Ni2Co4Nb5Ti (Imm2, No. 44) | r2SCAN meta-GGA (remark: doubtful: the cell and its end members may not have kept one structure) | energy of mixing from TiNb5Co6 and TiNb5Ni6 in the Immm structure: 5.692 meV/atom
Ni5CoNb5Ti (Imm2, No. 44) | PET-OMat-S (machine-learned potential) (remark: doubtful: the cell and its end members may not have kept one structure) | energy of mixing from TiNb5Co6 and TiNb5Ni6 in the Immm structure: 1.644 meV/atom
TiNb5Co3Ni3 (Imm2) | r2SCAN meta-GGA (remark: doubtful: the cell and its end members may not have kept one structure) | energy of mixing from TiNb5Co6 and TiNb5Ni6 in the Immm structure: 9.396 meV/atom